DFT results

compound  space group  case  method  remark  result
gas-phase reaction Se(OH)2 → Se(OH) + OH  -  -  a collision-limit estimate on CCSD(T)//PBE0-D3(BJ)  not checked against measurements  log10 of an upper bound on the high-pressure rate constant in s⁻¹ (200 °C) -13.4; log10 of an upper bound on the high-pressure rate constant in s⁻¹ (300 °C) -7.9; log10 of an upper bound on the high-pressure rate constant in s⁻¹ (400 °C) -4.1
amorphous TiO₂ with 4.1×10¹⁴ OH/cm²  -  HfCl4 adsorbed on a full inhibitor layer of (dimethylamino)trimethylsilane (bound by SiMe3(NMe2) + H* → SiC3H9* + C2H7N; 3.4 per nm²), less one molecule per cell,, 1.46 nm² cell  optB88-vdW//r²SCAN+rVV10  not checked against measurements; includes a rearrangement of the surface; one patch of a glass that a learned potential made  molecular adsorption energy (negative if bound) -1.61 eV
SiO₂-capped Si₀.₅Ge₀.₅(001) pseudomorphically strained to silicon  -  Si atom (bonded to 1 H at 1.50 Å and 4 O at 1.68 to 1.76 Å; bonded to the added H; 3.3 Å into the amorphous SiO2 from the interface) at interstitial H (charge -1; 4.5 Å into the amorphous SiO2 from the interface) in a stack  HSE06 ΔSCF  atoms' shifts narrowly missed their lab check; one small model of the interface; the alloy is an ordered stand-in; the frozen core made Si's shifts 12% too large in test molecules; includes this model's interface dipole  core-level Si 2p binding-energy shift (relative to the mean line inside the Si0.5Ge0.5 without the defect) 1.73 eV
amorphous SiO₂ with 4.1×10¹⁴ OH/cm²  -  methoxo(methyl)bis(methylcyclopentadienyl)hafnium adsorbed on a full inhibitor layer of bis(dimethylamino)dimethylsilane (bound by SiMe2(NMe2)2 + H* → SiC4H12N* + C2H7N; 2.1 per nm²), 1.45 nm² cell, gas at 10 Pa  transition-state theory on optB88-vdW//r²SCAN+rVV10  not checked against measurements; one patch of a glass that a learned potential made; the slab has a lower form; with estimated vibrations  log10 of the equilibrium fractional coverage by the intact molecule, ignoring reactions (250 °C) -3.4
H⁺ + C₂HF + 2e⁻ channel in electron ionization of gaseous CH₂=CF  -  parent molecule: 1-fluorovinyl radical  ωB97M-V//ωB97X-D3(BJ)  not checked against measurements  thermochemical threshold energy at 0 K 15.61 eV
supported Ti_3 cluster on a single layer of WSe₂  -  -  r²SCAN+rVV10  this method missed its lab check; reactions weren't searched for, so a lower one may exist  energy of a form that breaks surface bonds, relative to the lowest intact form -3.32 eV
gaseous GaH(OEt)⁺  -  singlet, cation of: ethoxohydridogallium  ωB97X-D3(BJ)  -  Ga-H distance (center to ligand) 1.509 Å; Ga-O distance 1.700 Å; H-Ga-O angle 172 degrees
the gas-phase dissociative ionization e⁻ + YFCl2 → YCl2⁺ + F + 2 e⁻  -  -  B2GP-PLYP-D3(BJ)//ωB97X-D3(BJ)  not checked against measurements  thermochemical threshold energy at 0 K 13.33 eV
gas-phase elimination of atomic chlorine from AlCl₂(SH)⁺ yielding AlCl(SH)⁺  -  -  ωB97M-V//ωB97X-D3(BJ)  not checked against measurements  dissociation energy at 0 K 2.33 eV
m-HfO₂  -  complex of a substitutional aluminum impurity at the hafnium site and a substitutional nitrogen impurity at the oxygen site, charge +3, spin 1/2, on the O site with 3 Hf at a mean 2.08 Å, about C1 symmetry, nucleus: O with 1 Al at 1.85 Å and 3 Hf at 2.19 to 2.26 Å, 2.61 Å from the atom with the most spin  HSE  -  principal ¹⁷O hyperfine value (smallest in size) 0.00 MHz; principal ¹⁷O hyperfine value (middle in size) -0.08 MHz; principal ¹⁷O hyperfine value (largest in size) -6.74 MHz; core-polarization part of the isotropic ¹⁷O hyperfine coupling 1.51 MHz
amorphous GeS2  -  reaction Ge-S + H2O → Ge-OH + H-S of one molecule with one Ge-S bond, at one 2.15 Å bond picked for a low transition state, with the attacked Ge bonded to 3 S, and the leaving S to 2 Ge at an angle of 105° to the bond  rev-vdW-DF2 on r²SCAN+rVV10 geometries  barely checked against measurements; a learned potential made the glass; probably about 0.2 eV too low, to judge by coupled cluster on molecules; the attacked bond doesn't fully break  transition-state energy (relative to the free gas and the empty glass) -0.17 eV; activation barrier (from the molecule's lowest state beside the bond) 1.04 eV
BaTiO₃  P4mm  tetragonal perovskite structure, in tension along [001], other stresses relaxed  r²SCAN  in r2SCAN the structure is unstable, or nearly so, even before it's strained  transverse strain (along [100], at 9.4% tensile strain) -1.8 %; transverse strain (along [100], at 10% tensile strain) -1.9 %; transverse strain (along [100], at 10.6% tensile strain) -2.1 %; transverse strain (along [100], at 11.2% tensile strain) -2.2 %; transverse strain (along [100], at 11.9% tensile strain) -2.3 %
Ti-doped Rh(100) (one substitutional dopant, site 1.8 Å below the surface)  -  -  BEEF-vdW on rescaled rev-vdW-DF2 geometries  the same calculation in rev-vdW-DF2 missed its lab check on pure metals  substitution energy (Ti taken from solid Ti, Rh returned to solid Rh) -2.65 eV; segregation energy (from the like site 3.7 Å deep, negative if this site is favored) -0.45 eV
bare W(110)  -  MoCl5 adsorbed on a full inhibitor layer of butyl(dimethylamino)dimethylsilane (bound by SiMe2(nBu)(NMe2) → SiC8H20N* + ½ H2; 2.0 per nm²), less one molecule per cell,, 1.48 nm² cell  r²SCAN+rVV10  not checked against measurements  molecular adsorption energy (negative if bound) -6.71 eV
reaction SiCl₂OH* → SiClOH* + Cl* on Ru/Si-terminated CsCl-type RuSi(110)  -  -  r²SCAN+rVV10//rev-vdW-DF2  not checked against measurements  reaction energy (each species adsorbed separately) 0.50 eV
InF3(01-12)  -  ligand transfer F* + HCl → Cl* + HF, which hands Cl to a top In atom (originally bonded to 6 F), 1.17 nm² cell  r²SCAN+rVV10  -  length of the new Cl-In bond in the product 2.55 Å
vacuum-separated Hf₀.₅Zr₀.₅O₂ (111) slab containing 5 cation layers and constructed from the monoclinic structure (space group P21/c)  -  Hf and Zr in alternate planes, with 1 H2O taken up on each face per 49 Å² cell  one-shot HSE06 on r²SCAN+rVV10 orbitals and geometries  not checked against measurements; sensitive to the arrangement of H; the k-mesh can miss a band edge  electron affinity (from the bulk band edge, face with the higher vacuum level) 2.39 eV; electron affinity (from the bulk band edge, face with the lower vacuum level) 2.36 eV
amorphous InGaZnO₄ quenched at 3 K/ps  -  O atom (neighbours Ga at 1.83 Å (which has 4 O), Ga at 1.87 Å (5 O), In at 2.22 Å (5 O); 3.32 Å from the defect) at an O vacancy (charge 0; the missing O was bonded to 2 In and 1 Zn; nearest metals In at 1.8 Å, In at 1.9 Å, Zn at 2.0 Å, Ga at 3.0 Å and Zn at 3.4 Å)  LAK ΔSCF on r²SCAN geometries  not checked against measurements; a learned potential made the glass  core-level O 1s binding-energy shift (relative to its element's mean in the defect-free film) -0.60 eV
[RuO₃(OH)(H₂O)] in aqueous solution  -  trigonal bipyramidal, doublet  B3LYP-D4/C-PCM with no outer waters  -  highest harmonic wavenumber 3800 cm-1
aqueous cleavage of the Ti-N bond of Ti(OOH)(OH)2-NHTi(OH)3 (a cluster model of titanium nitride in peroxide) by H3PO4  -  3 further explicit waters, etchant at 1 mol/L, a path on which the metal first binds the new group  r²SCAN-D4/SMD//B3LYP-D4  this method missed its lab check; includes the metal's uptake of water; the metal may hold too few waters; forms with a further bridge, which can be much lower, were left out  Gibbs energy of the reactant complex relative to the separated reactants (25 °C) -18.0 kJ/mol; Gibbs energy of the first transition state relative to the separated reactants (Ti-O forms, 25 °C) 24.9 kJ/mol; Gibbs energy of the first intermediate relative to the separated reactants (with the bond whole and a new group other than water on the metal, 25 °C) 11.1 kJ/mol; Gibbs energy of the second intermediate relative to the separated reactants (with the bond whole and a new group other than water on the metal, 25 °C) -42.7 kJ/mol; Gibbs energy of the third transition state relative to the separated reactants (Ti-N breaks, 25 °C) -12.1 kJ/mol; Gibbs energy of the product complex relative to the separated reactants (25 °C) -94.2 kJ/mol
the gas-phase reaction Co(acac)(C2H4)2 → Co(C2H4)2 + acac  -  acac: acetylacetonato  CCSD(T)//PBE0-D3(BJ)  not checked against measurements; a ground state's spin is unsure; the program warned about an electronic state  bond dissociation enthalpy at 298 K 336.4 kJ/mol
NbI* + * → Nb* + I* on Si-terminated NbSi₂(10-12), with * a surface site  -  -  harmonic transition-state theory on optB88-vdW//rev-vdW-DF2  the same calculation in rev-vdW-DF2 missed its lab check on barriers; the surface itself rearranges  log10 of the backward rate constant in s⁻¹ (300 °C, per site at unit coverages) 11.2
anatase TiO2 with 1 Nd for Ti and 1 interstitial H in 8 formula units  -  lowest arrangement found, stress-free, space group P1, the ideal anatase cell's axes a ≤ b  GGA-PBEsol  the same calculation in r2SCAN+rVV10 missed its lab check; the cell is polar, so this may be a frozen ferroelectric's response  soft-mode frequency along a 260 cm-1; soft-mode frequency along b 87 cm-1; soft-mode frequency along c 254 cm-1; soft-mode share of the ionic permittivity along a 0.31; soft-mode share of the ionic permittivity along b 0.50; soft-mode share of the ionic permittivity along c 0.16
N_Te–V_Te complex with both defects in the same Te plane of free-standing monolayer 2H-MoTe₂  -  -  r²SCAN+rVV10  not checked against measurements  formation energy when neutral (from N2 gas and solid Te) 3.27 eV